Simulation summary

- BiFe<sub>2</sub>ScO<sub>6</sub> (space group R3, No. 146): r²SCAN+U and HSE06 maximum TSM electromechanical coupling k² 2.6 %, highest transverse thin-film piezoelectric coefficient e<sub>31</sub>,f 0.58 C m⁻², energy-harvesting figure of merit FOM_max 1.2 GPa
- BiScCr<sub>2</sub>O<sub>6</sub> (space group R3, No. 146): r²SCAN+U and HSE06 maximum TSM electromechanical coupling k² 3.8 %, highest transverse thin-film piezoelectric coefficient e<sub>31</sub>,f 0.95 C m⁻², energy-harvesting figure of merit FOM_max 4.3 GPa
- MgInGaSe<sub>4</sub> (space group I-4, No. 82): r²SCAN+rVV10 and r²SCAN maximum TSM electromechanical coupling k² 2.3 %, highest transverse thin-film piezoelectric coefficient e<sub>31</sub>,f 0.23 C m⁻², energy-harvesting figure of merit FOM_max 0.62 GPa
- Sr2Cu2TeSF2 (space group P4mm): r²SCAN maximum TSM electromechanical coupling k² 0.1 %, highest transverse thin-film piezoelectric coefficient e<sub>31</sub>,f 0.02 C m⁻², energy-harvesting figure of merit FOM_max 0 GPa
- chalcopyrite MgGeP<sub>2</sub>: r²SCAN maximum TSM electromechanical coupling k² 0.5 %, highest transverse thin-film piezoelectric coefficient e<sub>31</sub>,f 0.19 C m⁻², energy-harvesting figure of merit FOM_max 0.4 GPa
- spinel CuAl<sub>5</sub>S<sub>8</sub>: r²SCAN maximum TSM electromechanical coupling k² 0.0 %, highest transverse thin-film piezoelectric coefficient e<sub>31</sub>,f 0.06 C m⁻², energy-harvesting figure of merit FOM_max 0.03 GPa
- PdGeS (space group Pca2<sub>1</sub>, No. 29): r²SCAN maximum TSM electromechanical coupling k² 0.6 %, highest transverse thin-film piezoelectric coefficient e<sub>31</sub>,f 0.63 C m⁻², energy-harvesting figure of merit FOM_max 1.4 GPa
- GeSe<sub>2</sub> (space group Fdd2, No. 43): r²SCAN+rVV10 and r²SCAN maximum TSM electromechanical coupling k² 0.4 %, highest transverse thin-film piezoelectric coefficient e<sub>31</sub>,f 0.13 C m⁻², energy-harvesting figure of merit FOM_max 0.3 GPa
- Na<sub>2</sub>MgSiO<sub>4</sub> (space group Pc, No. 7): r²SCAN maximum TSM electromechanical coupling k² 17.9 %, highest transverse thin-film piezoelectric coefficient e<sub>31</sub>,f 0.89 C m⁻², energy-harvesting figure of merit FOM_max 14.0 GPa
- GeSiO<sub>4</sub> (space group I-4, No. 82): r²SCAN maximum TSM electromechanical coupling k² 4.0 %, highest transverse thin-film piezoelectric coefficient e<sub>31</sub>,f 0.33 C m⁻², energy-harvesting figure of merit FOM_max 2.7 GPa
- PtF<sub>4</sub> (space group Fdd2, No. 43): r²SCAN maximum TSM electromechanical coupling k² 1.4 %, highest transverse thin-film piezoelectric coefficient e<sub>31</sub>,f 0.15 C m⁻², energy-harvesting figure of merit FOM_max 0.7 GPa
- Ca<sub>2</sub>CdP<sub>2</sub> (space group Cmc2<sub>1</sub>, No. 36): r²SCAN maximum TSM electromechanical coupling k² 6.8 %, highest transverse thin-film piezoelectric coefficient e<sub>31</sub>,f 0.80 C m⁻², energy-harvesting figure of merit FOM_max 4.1 GPa
- Na<sub>4</sub>Ga<sub>3</sub>Ge<sub>3</sub>O<sub>12</sub>I sodalite: r²SCAN maximum TSM electromechanical coupling k² 3.8 %, highest transverse thin-film piezoelectric coefficient e<sub>31</sub>,f 0.25 C m⁻², energy-harvesting figure of merit FOM_max 1.2 GPa
- Li2EuGeS4 (space group I-42m): r²SCAN and HSE06 maximum TSM electromechanical coupling k² 1.9 %, highest transverse thin-film piezoelectric coefficient e<sub>31</sub>,f 0.42 C m⁻², energy-harvesting figure of merit FOM_max 2.0 GPa
- In<sub>5</sub>As<sub>3</sub>Se<sub>3</sub> (space group Pmm2, No. 25): r²SCAN+rVV10 and r²SCAN maximum TSM electromechanical coupling k² 2.5 %, highest transverse thin-film piezoelectric coefficient e<sub>31</sub>,f 0.22 C m⁻², energy-harvesting figure of merit FOM_max 0.5 GPa
- Ca<sub>3</sub>C<sub>3</sub>Se (space group P-6m2, No. 187): r²SCAN maximum TSM electromechanical coupling k² 14.3 %, highest transverse thin-film piezoelectric coefficient e<sub>31</sub>,f 1.06 C m⁻², energy-harvesting figure of merit FOM_max 9.9 GPa